Simulation summary

Within PBEsol, ordered Sr0.25Ba0.75S (space group P4/mmm) (remark: doubtful) is found to have a conduction-band effective mass of 0.43 m₀. YInSbAsO8 (space group I-4m2) was studied in r²SCAN+D3(BJ)-ATM+SOC, where its conduction-band effective mass equals 0.35 m₀. LiYPtSn (space group F-43m) was studied in AM05, where its conduction-band effective mass equals 1.14 m₀. Within GLLB-SC, YBiS2Se (space group P2/m) is found to have a conduction-band effective mass of 0.35 m₀. CaAcGaO4 (space group I4mm) was studied in TASK, where its conduction-band effective mass equals 0.58 m₀. Na2TlBiIBr5 (space group P1) was studied in r²SCAN+D4 (remark: doubtful), where its conduction-band effective mass equals 0.95 m₀. Within LDA, MgPb3S4 (space group C2/m) is found to have a conduction-band effective mass of 0.24 m₀. Within PBEsol, CdAl4As4Te (space group R3m) (remark: doubtful) is found to have a conduction-band effective mass of 0.34 m₀. Within PBEsol, K2RuO2Cl4 (space group I4/mmm) (remark: doubtful: two programs disagree under PBEsol) is found to have a conduction-band effective mass of 9.26 m₀. Within EV93, SbInF6 (space group R-3) (remark: doubtful) is found to have a conduction-band effective mass of 0.64 m₀. Within r²SCAN+D3(BJ), ZrSn2S2Se4 (space group P3m1) is found to have a conduction-band effective mass of 0.49 m₀. Within PBEsol, HfSn2S5Se (space group P3m1) is found to have a conduction-band effective mass of 0.49 m₀. LaAgSeTe (space group R-3m) was studied in r²SCAN, where its conduction-band effective mass equals 0.66 m₀. BaTiTa2O8 (space group P-3m1) was studied in PBEsol, where its conduction-band effective mass equals 1.31 m₀. Within r²SCAN, BaCaS2O8 (space group R-3) is found to have a conduction-band effective mass of 0.49 m₀. Rb2KAt3 (space group P-3m1) was studied in r²SCAN+SOC, where its conduction-band effective mass equals 0.27 m₀. Cs2ZnMgI2Br4 (space group I4/mmm) was studied in r²SCAN, where its conduction-band effective mass equals 0.31 m₀. Within PBEsol, LiZnP (space group P63mc) is found to have a conduction-band effective mass of 0.21 m₀. Na2InGaS4 (space group I-4) was studied in PBEsol, where its conduction-band effective mass equals 0.27 m₀. Within HSE06, YGe2NbO8 (space group I-4) is found to have a conduction-band effective mass of 2.39 m₀. CdZnAl3InO8 (space group Cm) was studied in optPBE-vdW, where its conduction-band effective mass equals 0.27 m₀. KNaPH (space group P3m1) was studied in r²SCAN+D3(BJ)-ATM, where its conduction-band effective mass equals 0.32 m₀. Within PBEsol, Al3BP3Sb (space group Amm2) is found to have a conduction-band effective mass of 0.33 m₀. Cu2TeF6 (space group R-3) was studied in r²SCAN+D3(BJ), where its conduction-band effective mass equals 1.07 m₀.